r2SCAN with HSE06 band edges run on Ca3Ge2P4 [#14], substitutional sulfur impurity at the phosphorus site (S_{P}), Wyckoff site 4e at 0.0, 0.56, 0.75, growth conditions giving the lowest defect formation energy (remark: further charges may be stable) finished: formation energy with Fermi level at valence band top (charge +1) = 0.19 eV, formation energy with Fermi level at valence band top (charge -1) = 2.69 eV
r2SCAN with HSE06 band edges run on TaAgS3 [#63], hydrogen at an interstitial site (H_{i}), growth conditions giving the lowest defect formation energy finished: formation energy with Fermi level at valence band top (charge +1) = 1.02 eV, formation energy with Fermi level at valence band top (charge 0) = 1.38 eV, formation energy with Fermi level at valence band top (charge -1) = 2.43 eV